Compound, System, Functional, Closest approach of the molecule's H to any surface S atom [angstrom], net QTAIM (Bader) charge of the adsorbed species [e]
bare Ru(0001), "H2 adsorbed on a full inhibitor layer of methanethiol (bound by MeSH → CH3S* + ½ H2; 6.3 per nm²), 1.57 nm² cell", r2SCAN+rVV10, 3.09, -0.02